ZnMg3O4 (Cmmm, #65); WC (remark: doubtful); hole mass (harmonic mean over directions) 1.507 m_e
Sc5Al3N8 (C2/m); DFT (r2SCAN); hole mass (harmonic mean over directions) 0.438 m_e